First-principles data

At the DFT-LDA level, crystalline borazine (BNH$_2$) shows a mean electron mass of 1.67 electron masses.

At the DFT (PBEsol) level, Y$_6$IrO$_{12}$ (R$\bar{3}$) (+3% uniaxial strain along [0001]) (remark: doubtful) shows a mean electron mass of 1.81 electron masses.

According to MN15-L, Na$_2$CdSiS$_4$ (I$\bar{4}$2m) has a mean electron mass of 0.29 electron masses.

According to r2SCAN meta-GGA, SnZn$_4$S$_3$Se$_2$ (Imm2) has a mean electron mass of 1.49 electron masses.

At the r2SCAN meta-GGA level, germanium carbide (P3m1) shows a mean electron mass of 0.45 electron masses.

According to rev-vdW-DF2, Ga5Al3Se7S (P3m1) (at 2 GPa) (remark: doubtful) has a mean electron mass of 0.50 electron masses.

According to DFT (PBEsol), K2CuCl3 (I4/mmm) has a mean electron mass of 0.44 electron masses.

According to HSE06+D3(BJ), C$_{18}$H$_{10}$I$_2$O$_2$S$_2$ (P2$_1$/c) has a mean electron mass of 1.42 electron masses.

At the optB88-vdW level, BaSrPCl (R3m) shows a mean electron mass of 0.47 electron masses.

According to rev-vdW-DF2, TeAsI (C2/m) has a mean electron mass of 0.20 electron masses.

According to r2SCAN meta-GGA, Nb$_2$MoO$_8$ (Cmm2) has a mean electron mass of 1.53 electron masses.

At the vdW-DF-C09 level, Ag$_2$MnF$_6$ (C2/m) (remark: doubtful) shows a mean electron mass of 1.69 electron masses.

According to DFT (PBEsol), β-CuCNS (P6$_3$mc) (-4.5% uniaxial strain along [11-20], other dimensions held) has a mean electron mass of 0.73 electron masses.

At the HSE06 hybrid DFT level, Sr2AuAsO6 (C2/m) (-1.5% biaxial strain in the (010) plane) shows a mean electron mass of 2.50 electron masses.

According to PBEsol+D3, ordered Mg$_{0.5}$Zn$_{0.5}$O (Cm) (-1.6% biaxial strain in the (001) plane) has a mean electron mass of 0.26 electron masses.

According to SG4, NaIn$_3$As$_2$Se$_2$ (P$\bar{4}$m2) (on the lattice of CuIn3As2Se2) has a mean electron mass of 0.07 electron masses.

At the DFT (PBEsol) level, scheelite-type yttrium orthovanadate (I4$_1$/a) (-3% uniaxial strain along [001]) (remark: doubtful) shows a mean electron mass of 3.06 electron masses.

At the DFT-LDA level, LaLiCdAs$_2$ (P3m1) (-1.5% biaxial strain in the (0001) plane) shows a mean electron mass of 0.40 electron masses.

At the DFT (PBEsol) level, Ba$_2$GaNbO$_6$ (P4/mmm) (-1.6% uniaxial strain along [100]) (remark: doubtful) shows a mean electron mass of 0.41 electron masses.

At the GLLB-SC level, chalcopyrite silver aluminum disulfide (+3% shear strain between [110] and [001]) shows a mean electron mass of 0.25 electron masses.

At the vdW-DF level, SrSnSe2 (Cm) shows a mean electron mass of 0.22 electron masses.

According to WC, CsCl-type magnesia (at 4 GPa) has a mean electron mass of 0.28 electron masses.

According to DFT-LDA, Rb2MgH4 (I4/mmm) has a mean electron mass of 0.41 electron masses.

According to HSE06 hybrid DFT, CsNaZnS$_2$ (C2/c) (-3% uniaxial strain along [100]) has a mean electron mass of 0.27 electron masses.